Within SevenNet-0+D3(BJ) (machine-learned potential), 1T-stannic selenide in No. 164 is found to have a lowest zone-center optical phonon frequency (negative if imaginary) of 118.6 cm-1. ordered TiSi₀.₅Ge₀.₅ in No. 51 was studied in LDA, where its lowest zone-center optical phonon frequency (negative if imaginary) equals 92.74 cm-1. FeAu₄ in No. 166 was studied in MACE-MPA-0 (machine-learned potential), where its lowest zone-center optical phonon frequency (negative if imaginary) equals 28.94 cm-1. Ca₄BiAs in No. 107 (at 2 GPa) was studied in r2SCAN, where its lowest zone-center optical phonon frequency (negative if imaginary) equals 75.26 cm-1. Within MACE-MPA-0 (machine-learned potential), ordered Ba₀.₅Sr₀.₅Hf₀.₅Ti₀.₅O₃ in No. 216 is found to have a lowest zone-center optical phonon frequency (negative if imaginary) of -45.19 cm-1. Within PET-OMat-S (machine-learned potential), HfVO₄ in No. 119 is found to have a lowest zone-center optical phonon frequency (negative if imaginary) of -132.1 cm-1. Within PET-OMat-S (machine-learned potential), open-framework elemental silicon (Si24) (-2.25% biaxial strain in the (001) plane) is found to have a lowest zone-center optical phonon frequency (negative if imaginary) of 55.55 cm-1. B₂NP in No. 156 (+2% uniaxial strain along [0001]) was studied in PET-OMat-S (machine-learned potential), where its lowest zone-center optical phonon frequency (negative if imaginary) equals 258.4 cm-1.